* the gas-phase addition MoOCl4 + N2H4 → Mo(NH2NH)(OH)Cl4: ωB97X-D3(BJ) activation entropy ΔS‡ at 298 K and 1 bar for the singlet pathway from isolated reactants -185.0 J/(mol K), ZPE(TS) − ΣZPE(isolated reactants) for the singlet path -1.7 kJ/mol
* gas-phase reaction Ta((CH₃)₃CN)(N(CH₃)₂)3 + CH₃OH → Ta((CH₃)₃CNH)(N(CH₃)₂)3(CH₃O): ωB97X-D3(BJ) activation entropy ΔS‡ at 298 K and 1 bar for the singlet pathway from isolated reactants -170.0 J/(mol K), ZPE(TS) − ΣZPE(isolated reactants) for the singlet path -6.0 kJ/mol